Computed values

TaMnIr6 [P4/mmm]; mBEEF (remark: doubtful: it includes the strain energy of another functional's geometry); E_f: -0.4 eV atom⁻¹
Ga2ZnSiO6 [P-6m2]; PBEsol (remark: doubtful: it includes the strain energy of another functional's geometry); E_f: -1.8 eV atom⁻¹
Nb3TiSi2Sn2 [P-6m2]; SCAN (remark: doubtful: it includes the strain energy of another functional's geometry); E_f: -0.3 eV atom⁻¹
Pt2Ni3TiAl6 [Amm2]; PBEsol; E_f: -0.7 eV atom⁻¹
Zr2Hf2S7Se [P3m1]; PET-OMat-S+D3(BJ) (machine-learned potential); E_f: -1.6 eV atom⁻¹
Ni4CuAgIn6 [P2/m]; BEEF-vdW; E_f: -0.1 eV atom⁻¹
ZrIr2Pt [P4/mmm]; PBEsol; E_f: -0.8 eV atom⁻¹
SnZrS2Te2 [P-3m1]; LDA (remark: doubtful: it includes the strain energy of another functional's geometry); E_f: -0.7 eV atom⁻¹
Au2Ca2STeF2 [P4mm]; rev-vdW-DF2; E_f: -1.9 eV atom⁻¹
Ir4TiGe3 [I4/mmm]; r2SCAN; E_f: -0.2 eV atom⁻¹
Zn4PbSe2Te3 [I-4m2]; PBEsol; E_f: -0.4 eV atom⁻¹
BaSrP2O6 [Cm]; r2SCAN; E_f: -2.6 eV atom⁻¹
titanium monoselenide [Pnma]; vdW-DF3-opt2 (remark: doubtful: it includes the strain energy of another functional's geometry); E_f: -1.2 eV atom⁻¹; vs experiment: TiSe (phase not stated): formation enthalpy -222 kJ/mol, or -1.15 eV/atom (298.15 K, provisional value, uncertainty 42 kJ/mol, phase homogeneity range uncertain, calorimetry)
PdTiS2 [P-6m2]; MACE-MPA-0 (machine-learned potential); E_f: -0.9 eV atom⁻¹
Pd2GaS3 [Cm]; MACE-MPA-0 (machine-learned potential); E_f: -0.4 eV atom⁻¹
SnZn3Ru4 [I4/mmm]; LDA; E_f: 0.1 eV atom⁻¹